First-principles data

With r2SCAN meta-GGA, we obtain for W₂CoB₂ (Immm, #71) a reflectance (450 nm) of 51 %, a reflectance (550 nm) of 54 %, a reflectance (633 nm) of 54 % and a reflectance (650 nm) of 54 %.
Calculations on ScTiCoRu (F4̄3m, #216) with r2SCAN meta-GGA yield a reflectance (450 nm) of 53 %, a reflectance (550 nm) of 53 %, a reflectance (633 nm) of 51 % and a reflectance (650 nm) of 51 %.
With r2SCAN meta-GGA, we obtain for Y₃Zn₂In₂ (C2/m, #12) a reflectance (450 nm) of 36 %, a reflectance (550 nm) of 43 %, a reflectance (633 nm) of 53 % and a reflectance (650 nm) of 54 %.
With r2SCAN meta-GGA, we obtain for SrMo₂Ge₂C (P4/mmm, #123) a reflectance (450 nm) of 44 %, a reflectance (550 nm) of 50 %, a reflectance (633 nm) of 52 % and a reflectance (650 nm) of 53 %.
With r2SCAN meta-GGA, we obtain for NiPTe (Pmn21) a reflectance (450 nm) of 55 %, a reflectance (550 nm) of 54 %, a reflectance (633 nm) of 56 % and a reflectance (650 nm) of 55 %.
With r2SCAN meta-GGA, we obtain for Sc2ZrInB (P4/mmm) a reflectance (450 nm) of 52 %, a reflectance (550 nm) of 47 %, a reflectance (633 nm) of 45 % and a reflectance (650 nm) of 45 %.
Calculations on Sc₂CO (R3̄m, #166) with r2SCAN meta-GGA yield a reflectance (450 nm) of 33 %, a reflectance (550 nm) of 34 %, a reflectance (633 nm) of 33 % and a reflectance (650 nm) of 33 %.
Calculations on Sr₃Pd₃In₈ (Immm, #71) with r2SCAN meta-GGA yield a reflectance (450 nm) of 58 %, a reflectance (550 nm) of 57 %, a reflectance (633 nm) of 60 % and a reflectance (650 nm) of 60 %.
Calculations on TaVMn2Fe2Ge2 (P-4m2) with r2SCAN meta-GGA yield a reflectance (450 nm) of 54 %, a reflectance (550 nm) of 56 %, a reflectance (633 nm) of 57 % and a reflectance (650 nm) of 58 %.
With r2SCAN meta-GGA, we obtain for Ba₂AgTl₃ (Cm, #8) a reflectance (450 nm) of 57 %, a reflectance (550 nm) of 54 %, a reflectance (633 nm) of 56 % and a reflectance (650 nm) of 57 %.
With r2SCAN meta-GGA, we obtain for Sc₄Pd₃Ge (R3̄m, #166) a reflectance (450 nm) of 33 %, a reflectance (550 nm) of 36 %, a reflectance (633 nm) of 46 % and a reflectance (650 nm) of 48 %.
Calculations on Pd₁₅PtIn₄ (P4/mmm, #123) with r2SCAN meta-GGA yield a reflectance (450 nm) of 61 %, a reflectance (550 nm) of 64 %, a reflectance (633 nm) of 61 % and a reflectance (650 nm) of 61 %.
With r2SCAN meta-GGA, we obtain for MgHfPdAg (F-43m) a reflectance (450 nm) of 40 %, a reflectance (550 nm) of 43 %, a reflectance (633 nm) of 46 % and a reflectance (650 nm) of 49 %.
With r2SCAN meta-GGA, we obtain for Ag₈Zn₂Al (C2/m, #12) a reflectance (450 nm) of 62 %, a reflectance (550 nm) of 75 %, a reflectance (633 nm) of 89 % and a reflectance (650 nm) of 90 %.
Calculations on WPt₆Cu₅ (Cmmm, #65) with r2SCAN meta-GGA yield a reflectance (450 nm) of 62 %, a reflectance (550 nm) of 64 %, a reflectance (633 nm) of 66 % and a reflectance (650 nm) of 65 %.
Calculations on Hf₂SiAs₃ (P4̄m2, #115) with r2SCAN meta-GGA yield a reflectance (450 nm) of 49 %, a reflectance (550 nm) of 48 %, a reflectance (633 nm) of 48 % and a reflectance (650 nm) of 48 %.
With r2SCAN meta-GGA, we obtain for SrCaSn4 (F-43m) a reflectance (450 nm) of 52 %, a reflectance (550 nm) of 69 %, a reflectance (633 nm) of 79 % and a reflectance (650 nm) of 81 %.
With r2SCAN meta-GGA, we obtain for AgGa₃Al (P6₃mc, #186) a reflectance (450 nm) of 88 %, a reflectance (550 nm) of 90 %, a reflectance (633 nm) of 90 % and a reflectance (650 nm) of 89 %.
With r2SCAN meta-GGA, we obtain for MnAu₃Zn₂ (P4/mmm, #123) a reflectance (450 nm) of 59 %, a reflectance (550 nm) of 65 %, a reflectance (633 nm) of 72 % and a reflectance (650 nm) of 74 %.
With r2SCAN meta-GGA, we obtain for VMoSi (P-62m) a reflectance (450 nm) of 54 %, a reflectance (550 nm) of 56 %, a reflectance (633 nm) of 65 % and a reflectance (650 nm) of 64 %.
Calculations on NiPdGa (Cm, #8) with r2SCAN meta-GGA yield a reflectance (450 nm) of 52 %, a reflectance (550 nm) of 58 %, a reflectance (633 nm) of 62 % and a reflectance (650 nm) of 62 %.
Calculations on Rh₃PdSn₂ (Cmmm, #65) with r2SCAN meta-GGA yield a reflectance (450 nm) of 55 %, a reflectance (550 nm) of 55 %, a reflectance (633 nm) of 58 % and a reflectance (650 nm) of 58 %.
With r2SCAN meta-GGA, we obtain for AgAuTa₂S₄ (P3̄m1, #164) a reflectance (450 nm) of 25 %, a reflectance (550 nm) of 42 %, a reflectance (633 nm) of 41 % and a reflectance (650 nm) of 40 %.
With r2SCAN meta-GGA, we obtain for Ta₂VW₅ (I4/mmm, #139) a reflectance (450 nm) of 55 %, a reflectance (550 nm) of 55 %, a reflectance (633 nm) of 57 % and a reflectance (650 nm) of 58 %.
With r2SCAN meta-GGA, we obtain for Ta₂V₂C₃ (C2/m, #12) a reflectance (450 nm) of 48 %, a reflectance (550 nm) of 51 %, a reflectance (633 nm) of 53 % and a reflectance (650 nm) of 53 %.
Calculations on VCrMnGa (F4̄3m, #216) with r2SCAN meta-GGA yield a reflectance (450 nm) of 56 %, a reflectance (550 nm) of 50 %, a reflectance (633 nm) of 49 % and a reflectance (650 nm) of 50 %.
Calculations on Sr3Mg9Zn2 (Immm) with r2SCAN meta-GGA yield a reflectance (450 nm) of 68 %, a reflectance (550 nm) of 72 %, a reflectance (633 nm) of 74 % and a reflectance (650 nm) of 75 %.
With r2SCAN meta-GGA, we obtain for V₄MoCr₃ (Pmmm, #47) a reflectance (450 nm) of 57 %, a reflectance (550 nm) of 56 %, a reflectance (633 nm) of 55 % and a reflectance (650 nm) of 55 %.
With r2SCAN meta-GGA, we obtain for stannite Cu₂CdSnSe₄ a reflectance (450 nm) of 25 %, a reflectance (550 nm) of 25 %, a reflectance (633 nm) of 25 % and a reflectance (650 nm) of 25 %.
Calculations on Sc4RhGa2Al (R-3m) with r2SCAN meta-GGA yield a reflectance (450 nm) of 45 %, a reflectance (550 nm) of 49 %, a reflectance (633 nm) of 50 % and a reflectance (650 nm) of 50 %.
With r2SCAN meta-GGA, we obtain for UPTe (I4/mmm, #139) a reflectance (450 nm) of 44 %, a reflectance (550 nm) of 41 %, a reflectance (633 nm) of 44 % and a reflectance (650 nm) of 45 %.
Calculations on HfRhPdCu (F4̄3m, #216) with r2SCAN meta-GGA yield a reflectance (450 nm) of 48 %, a reflectance (550 nm) of 48 %, a reflectance (633 nm) of 53 % and a reflectance (650 nm) of 55 %.